Calculated properties

Ge2HS4Br (#1) | r2SCAN+D4 | formation enthalpy: -0.40 eV atom⁻¹